Formula; Symmetry; Case; Functional; Remark; Result
diamond cubic Si; Fd-3m; Pt on Si's site next to S on Si's site, net spin 1 μB at charge -1 and 0 μB at charge -2, in a metastable form at charge -1; DD-r²SCAN + one-dimensional multiphonon theory with HSE06 coupling; "it has rearranged away from the named sites; one charge is never the lowest (negative U); other routes probably dominate; such values missed their lab check badly, and real capture can be far faster"; direct nonradiative multiphonon electron capture cross section at T = 300 K, initial charge state -1 9.5e-24 cm²
α-Al2O3; -; complex of a C-on-O substitution and a vacant O site, M_tot = 0 μ_B at q = +2, M_tot = 1 μ_B at q = +1, metastable state at q = +2; HSE06 + one-dimensional multiphonon theory; "a lower electronic state was found; the carrier changes its orbital on the way; one vibration describes it poorly; such values missed their lab check badly, and real capture can be far faster"; "direct NMP hole capture cross section, 300 K, charge state +1 8.3e-24 cm²; direct NMP hole capture cross section, 450 K, charge state +1 4.1e-23 cm²; nonradiative hole capture coefficient at 300 K, direct multiphonon emission, for a centre initially in charge state +1 6.7e-17 cm³/s; activation energy of the hole capture cross section near 300 K for charge state +1 0.10 eV"